Simulation summary

Compound & Symmetry & Case & Theory & Result \\
\hline
Zn$_8$FeGa$_3$O$_9$N$_3$ & P1 & (120) surface plane & DFT-r2SCAN & surface energy per unit area 1.24 J m-2 \\
SrSiO3 & C2/c & - & DFT-r2SCAN & net magnetization 0.00 Bohr magnetons per atom \\
CaV$_3$O$_4$ & Pmma & (001) surface plane, on: cation & r2SCAN+U & E$_{ads}$ (CO, metal/metalloid ion site) -1.29 eV \\
NiTi$_{11}$O$_{24}$ & Pmma & - & r2SCAN+U & net magnetization 0.00 Bohr magnetons per atom \\
NaLi2Hf6B14 & R-3m & - & DFT-r2SCAN & heat of formation -0.87 eV per atom \\
CsRhPdSb2 & I-4m2 & - & r2SCAN+rVV10 & density ρ 6.79 g/cm3; formation energy with respect to competing phases 77 meV atom⁻¹; cohesive energy 3.79 eV per atom; DOS at E$_F$ 0.52 per eV per atom \\
NiCo$_2$AsTe$_2$ & Cmcm & - & DFT-r2SCAN & density ρ 7.31 g/cm3; formation energy with respect to competing phases 130 meV atom⁻¹; cohesive energy 3.65 eV per atom; DOS at E$_F$ 0.31 per eV per atom \\
AgCdBeAlS$_4$ & Pc & - & r2SCAN+rVV10 & density ρ 4.00 g/cm3; formation energy with respect to competing phases 17 meV atom⁻¹; cohesive energy 3.99 eV per atom \\